DFT results

Calculations on a P4mm KNbO<sub>3</sub>(001) slab between two LaO-terminated LaNiO<sub>3</sub>(001) electrodes held at the same potential (abrupt interfaces, cubic-phase perovskite LaNiO<sub>3</sub> strained to match a single-domain, NbO<sub>2</sub>-terminated film of 17 cation planes) with r2SCAN+rVV10 (remark: not checked against measurements; sensitive to the k-mesh; carriers spilled into the film in r2SCAN+rVV10, so barriers and fields reflect a pinned band edge, not the interface; rough, as the potential in the film isn't linear) yield an out-of-plane internal field E<sub>int</sub> in the film (positive if parallel to the polarization) of -0.1 MV/cm.

With rev-vdW-DF2, we obtain for chain-C6 adsorbed on Al-terminated θ-CuAl2(001) (chain-C6: a chain of bare carbon atoms) (remark: this method missed its lab check) an E<sub>form</sub> using CH<sub>4</sub> gas and H<sub>2</sub> gas as references of 10.64 eV.

With r2SCAN-D4/SMD//B3LYP-D4, we obtain for Si-N bond scission by aqueous H<sub>3</sub>PO<sub>4</sub> in Si(NH<sub>2</sub>)<sub>2</sub>F-N(SiH<sub>3</sub>)<sub>2</sub> (a model cluster for Si3N4) (with 3 extra explicit water molecules and 1 M etchant, via an associative route) (remark: this method missed its lab check; probably overstates the barrier, as another protonated group would leave first; ωB97M-V's Si-N barriers are far below those from measured etch rates) an effective activation Gibbs energy at 25 °C (maximum rise above the lowest preceding minimum, reactants included) of 33.5 kJ mol⁻¹ and a log10 of the Eyring rate constant per bond (s⁻¹) at 25 °C and 1 M etchant of 6.9.

Calculations on the reaction HfCl4 → HfCl3* + Cl* (dissociative adsorption) on bare α-Al2O3(0001) (1.37 nm² cell) with r2SCAN+rVV10 yield a d(Hf–O) at the TS (bond formed) of 2.02 Å, a d(Cl–Al) at the TS (bond formed) of 2.11 Å, a TS bond length of the Hf–Cl bond that is cleaved of 3.37 Å and a lower bound on ν<sub>imag</sub> at the transition state of 69 cm-1.

With detailed balance with unit sticking on RPBE//rev-vdW-DF2, we obtain for MoF<sub>3</sub>(ads) on Mo<sub>3</sub>Si(110) with Si termination (remark: the same calculation in rev-vdW-DF2 missed its lab check on binding energies) a log10(k<sub>d</sub>/s⁻¹) for desorption at 200 °C of -8.7, a log10(k<sub>d</sub>/s⁻¹) for desorption at 300 °C of -4.1 and a log10(k<sub>d</sub>/s⁻¹) for desorption at 400 °C of -0.8.

With HISS, we obtain for a P-on-O substitution (PO) in monoclinic hafnium(IV) oxide (3-fold Hf-coordinated O site, mean distance 2.08 Å, total magnetic moment 1 μB for q = 0 and 0 μB for q = -1) (remark: one charge is never the lowest (negative U); this method missed its lab check) a (0/-) charge transition level above the VBM of 3.88 eV and a (0/-) charge transition level below the CBM of 2.69 eV.

With harmonic transition-state theory on optB88-vdW//rev-vdW-DF2, we obtain for the reaction CH3C(CH2)CH2* → tmm* + H* on Ru(10-11) (tmm: trimethylenemethane) (remark: the same calculation in rev-vdW-DF2 missed its lab check on barriers) a lg(k<sub>fwd</sub>/s⁻¹) at 200 °C of 9.0, a lg(k<sub>fwd</sub>/s⁻¹) at 300 °C of 9.7, a lg(k<sub>fwd</sub>/s⁻¹) at 400 °C of 10.1 and a log10 of the reverse rate coefficient in s⁻¹ per surface site at 300 °C, for unit coverages of the reacting species of 5.8.

Calculations on Y-doped wurtzite GaN with Y on 8.33% of cation sites ((0001) film, +2% epitaxial strain, one Ga<sub>44</sub>Y<sub>4</sub>N<sub>48</sub> SQS supercell) with r2SCAN (remark: not checked against measurements) yield an ε<sub>⊥</sub>(0) relative to c at fixed strain of 10.86 and a static dielectric tensor component ε<sub>33</sub> at fixed strain of 12.12.

Calculations on O_i defect in amorphous In-Ga oxide, cation ratio In:Ga = 1:1 (at a site where it rests at charge 0 as a peroxide ion, with O bonded to Ga at 1.95 Å, and O bonded to Ga at 1.92 Å, Ga at 1.96 Å, Fermi level at the conduction band minimum, against ½O2) with HISS (remark: a learned potential made the glass; not checked against measurements, and a related check on crystals missed; one site in one model) yield an E<sub>f</sub> (q = 0) of 0.91 eV and an E<sub>f</sub> (q = -2) of -1.75 eV.

Calculations on the Σ3 (55-1)/(117) asymmetric tilt boundary with a [1-10] tilt axis in diamond-structured C with PBEsol (remark: from thin grains and few k-points, so it can be tenths of an eV off; the two grains' band edges are offset, which narrows the gap; the boundary was relaxed in a higher electronic state) yield a position of the highest occupied level relative to the bulk valence band edge of -0.05 eV and a lowest unoccupied state energy referenced to the bulk conduction-band minimum of -2.38 eV.

With r2SCAN, we obtain for an O atom (bonded to 1 In and 2 Ga; 3.96 Å from the defect) at interstitial H (charge -1; as H on metal; nearest metals In at 1.9 Å, In at 1.9 Å, Ga at 2.7 Å, Ga at 2.8 Å and Ga at 3.3 Å) in In-Ga-O in the amorphous phase (In:Ga at. ratio 1:2) (remark: not checked against measurements; a learned potential made the glass; usually not the lowest form at this charge; without the cell's charged background, about 0.2 eV higher per unit of positive charge; with the core hole its sign may differ) a ΔE<sub>B</sub>(O 1s, initial state) with respect to the pristine-film O average of 0.28 eV and an O 1s binding energy shift in the initial-state approximation, relative to the same atom without the defect of 0.09 eV.

Calculations on vacancy-mediated migration of Ag in TiSi<sub>2</sub> (titanium disilicide) [#70] (Ti-site substitutional–vacancy pair, vacancy also on the Ti site, a shortest and c longest axis) with RPBE on r2SCAN geometries (remark: not checked against measurements; an upper bound; activation energies built on it missed their lab check) yield a barrier to long-range 3D migration of 3.91 eV and an energy of the highest solute–vacancy exchange transition state above the lowest-energy solute–vacancy pair of 3.29 eV.

Calculations on the elementary step SiH<sub>3</sub>Cl* + * → SiH<sub>3</sub>* + Cl* on tetragonal MoSi<sub>2</sub>(112) with Si termination with harmonic transition-state theory on RPBE//rev-vdW-DF2 yield a log10 of the reverse rate coefficient in s⁻¹ per surface site at 300 °C, for unit coverages of the reacting species of -3.6 and a log10 of the fraction of gas-phase collisions with the surface that lead to reaction at 300 °C of -9.6.

Calculations on the gas-phase abstraction Ni(tmeda)Cl2 + CH3 → Ni(tmeda)Cl + CH3Cl (tmeda: tetramethylethylenediamine) with ωB97X-D3(BJ) yield a Δ<sub>r</sub>S(298 K, 1 bar) of 16.6 J/(mol K) and a vibrational zero-point term in Δ<sub>r</sub>H of 14.1 kJ mol⁻¹.

With HSE06, we obtain for Tc on Si's site in 4H-SiC [P63mc] (on the quasi-cubic site of Si, net spin 2 μB at charge +1 and 1 μB at charge 0) (remark: such values missed their lab check) a relaxation energy in charge state +1, from the equilibrium geometry of charge state 0 of 0.26 eV, a Huang–Rhys factor S for relaxation in charge state +1 from the geometry of charge state 0 of 4.1, an effective harmonic phonon energy of the q = +1 potential energy curve in the +1/0 configuration coordinate diagram of 51 meV, a relaxation energy in charge state 0, from the equilibrium geometry of charge state +1 of 0.25 eV, a Huang–Rhys factor S for relaxation in charge state 0 from the geometry of charge state +1 of 4.0 and an effective harmonic phonon energy of the q = 0 potential energy curve in the +1/0 configuration coordinate diagram of 50 meV.

With rev-vdW-DF2, we obtain for Al(N(CH3)2)2(EtCp) adsorbed on Al/Ir-terminated IrAl(110) (remark: this method missed its lab check on binding energies) a ΔG of adsorption at 200 °C and a pressure of 10 Pa, harmonic adsorbate model of -1.88 eV, a ΔG of adsorption at 300 °C and a pressure of 10 Pa, harmonic adsorbate model of -1.52 eV and a ΔG of adsorption at 400 °C and a pressure of 10 Pa, harmonic adsorbate model of -1.17 eV.